DFT results

MnFe3 [Pmma] (+4.5% axial strain in the [100] direction) was studied in DFT (PBEsol), where its maximum distance from Mn to its first-shell neighbors equals 2.845 Å and its average strain perpendicular to the loading direction equals -1.130 %.

Within DFT (PBEsol), MnFe4Pt3 [Pm] (biaxially strained by +2% in the (001) plane) is found to have a maximum distance from Mn to its first-shell neighbors of 2.719 Å and an out-of-plane strain ε⊥ for the (001) orientation of -1.245 %.

Within DFT (PBEsol), Nb4Mn3Fe [Pmmm] (biaxially strained by +0.8% in the (010) plane) is found to have a maximum distance from Mn to its first-shell neighbors of 2.648 Å and an out-of-plane strain ε⊥ for the (010) orientation of -0.851 %.

Mn2Al3Ga3 [C222] (+1.2% biaxial strain in the (001) plane) was studied in DFT (PBEsol), where its maximum distance from Mn to its first-shell neighbors equals 2.740 Å and its out-of-plane strain ε⊥ for the (001) orientation equals -0.661 %.

Within DFT (PBEsol), MnPt2Co3 [C2/m] (+1.5% axial strain in the [010] direction) is found to have a maximum distance from Mn to its first-shell neighbors of 2.634 Å and an average strain perpendicular to the loading direction of -0.534 %.

CuMnO2 [P-1] (-1% axial strain in the [100] direction) was studied in hybrid DFT (HSE06), where its maximum distance from Mn to its first-shell neighbors equals 1.920 Å and its average strain perpendicular to the loading direction equals 0.263 %.

MnFeSn [Pnma] (-3.6% biaxial strain in the (001) plane) was studied in DFT (PBEsol), where its maximum distance from Mn to its first-shell neighbors equals 2.729 Å and its out-of-plane strain ε⊥ for the (001) orientation equals 3.004 %.

NbMn2Te6 [C2/m] (-0.8% biaxial strain in the (010) plane) was studied in rVV10, where its maximum distance from Mn to its first-shell neighbors equals 2.734 Å and its out-of-plane strain ε⊥ for the (010) orientation equals 0.293 %.